| Compound | Symmetry | System | Functional | Calculated direct gap Eg,dir [eV] |
|---|---|---|---|---|
| tetragonal RbSrH2F | #123 | - | DFT-LDA | 2.177 |
| MgB2GeN4 | I-42m | at 4 GPa | M06-2X | 7.338 |